DFT results

- ordered GaP0.125As0.875 (space group Cmm2), neutral As on the Ga site (site 4 of 4), 32-atom supercell, referenced to the pure elements: WC (remark: doubtful: it includes the strain energy of another functional's geometry) formation energy 2.11 eV
- (110) AgAl surface (space group P4/mmm), 10.1 Å thick: DFT-HSE06 (remark: doubtful: it includes the strain energy of another functional's geometry) surface energy 0.88 J/m2
- VMo3, (010)-oriented slab, ≈9-Å-thick layer, film plane {110} in the underlying cubic frame, outermost V exchanged for Nb: DFT-r2SCAN work function 4.70 eV
- ordered W0.25Mo0.75P1.5As0.5 (space group Cm), Sn on the P site (site 2 of 6), 1 of 18 replaced: DFT-HSE06 density of states within about 0.4 eV of the Fermi level 0.166 states/eV per atom
- (10-10) BaNi3 surface (space group P6_3/mmc), 10.6 Å thick: DFT-HSE06 density of states within about 0.2 eV of the Fermi level 0.413 states/eV per atom
- RaAgSF (space group P4/nmm), Cd on the Ag site, 1 of 8 replaced: optB88-vdW (remark: doubtful: it includes the strain energy of another functional's geometry) substitution energy 0.52 eV
- SrSbO2Cl (space group P21/m): DFT-PBEsol hole mass (harmonic mean over directions) 1.300 m_e, shear modulus (Hill average) 18.20 GPa, Young's modulus (Hill average) 47.19 GPa, Poisson's ratio (Hill average) 0.297, longitudinal speed of sound in a polycrystal 3.778 km/s
- ordered Sc0.4Ga0.2Al0.4N (space group R3m), Cd on the Al site (site 2 of 2), 1 of 8 replaced: r2SCAN+rVV10 net spin moment of the cell 1 μB, largest spin moment on one atom 0.118 μB